r2SCAN predicts that ThAu2Si2 (#139) has a magnetic moment per atom of 0.0 μB/atom.
r²SCAN+rVV10, calibrated gives Sn3IrBO3 (R3) a ¹¹⁹Sn isomer shift of 2.28 mm/s.